DFT results

Crystal & Case & Method & Ge-F internuclear distance for the bond formed in going from reactants to products [Å] & Bond order (Mayer) of the Ge–F bond formed on going from reactants to products \\
\hline
pre-reactive complex for gas-phase ligand exchange between RuF5 and GeH4 to form RuHF4 and GeH3F & quartet state & ωB97X-D3(BJ) & 2.85 & 0.03 \\